Calculated properties

We ran r²SCAN+rVV10 + transition-state theory with a kT/h prefactor on an O₂Si-back-bonded Si dangling bond near the SiO₂/Si(111) interface (1.4 Å into the amorphous SiO2 from interface 1, total charge 0, reaction: Si• + NH3 → Si-NH2 + H) (remark: one path at one site in one model; the bonds that change differ from those named; the released atom ends up bonded, not free; only one step of a longer route, starting from an intermediate; not checked against measurements) and found that its log10(k_reverse [s⁻¹]) at 125 °C, incl. ZPE is 10.6 and its log10(k_reverse [s⁻¹]) at 400 °C, incl. ZPE is 11.8.